First-principles data

compound, symmetry, system, theory, result, measured
CdZn3S3Se, R3m, -, SevenNet-l3i5 (machine-learned potential), wavenumber of the lowest-lying optical phonon at the Brillouin zone centre (negative if imaginary) 39.80 cm-1, -
tetragonal Co₂CsP₂, #139, under uniaxial strain of -1.6% in the [001] direction, PBEsol, electronic DOS in a window of about ±0.2 eV centered on the Fermi energy 0.457 states/eV per atom; elastic strain energy 1.243 meV atom⁻¹; uniaxial stress (tension positive) -1.267 GPa, -
Zr2CuHg, P4/mmm, -, PET-OMat-S (machine-learned potential), wavenumber of the lowest-lying optical phonon at the Brillouin zone centre (negative if imaginary) 80.16 cm-1, -
W6RuCo, Pm-3, -, r²SCAN+rVV10, volume 14.9 Å³ per atom, -
orthorhombic palladium diselenide, #61, under uniaxial strain of +2% in the [100] direction, PBEsol, first-shell Pd bond distance (max.) 2.612 angstrom; mean ε_trans -0.822 %, -
LiHfPtGa, F-43m, -, HSE06, calculated band-gap energy 1.82 eV, -
orthorhombic NbO₄Sb, #36, +1.6% equibiaxial strain in (001), PBEsol, calculated direct band gap 2.362 eV, unstrained NbO4Sb (Pna21): band gap 3.1 eV (powder)
tetragonal CGaSc₂Ti, #123, -, BEEF-vdW, volume 16.7 Å³ per atom, -